molecular O<sub>2</sub> interstitial defect in a-InGaZnO<sub>4</sub>, void-adjacent site where it sits as triplet O<sub>2</sub> in charge state 0, one O not bonded to any metal, the other bonded to Zn at 2.46 Å | HSE06 (relaxed in HSE06) (remark: a learned potential made the glass; not checked against measurements, and a related check on crystals missed; one site in one model) | effective correlation energy U_eff 0.97 eV
SnMe(NMe2)3 adsorbed on α-cristobalite SiO2(101) with 4.9 single silanols per nm², associative (non-dissociative) adsorption at 0.61 nm⁻² | r²SCAN+rVV10 | net Bader charge of the adsorbate 0.21 e | vacuum-level change caused by the adsorbate -1.30 eV